DFT results

Q: What does r²SCAN give for a substitutional zirconium impurity at the aluminum site in gallium aluminum nitride (GaAl7N8) (Cm) (chemically ordered alloy, 4b site, 4 N neighbors, mean bond length 1.89 Å) (remark: this charge state isn't settled)?
A: The distance from the Zr atom to its nearest neighbour, N (charge 0) is 2.05 Å and the displacement of the Zr atom from the lattice site (charge 0) is 0.23 Å.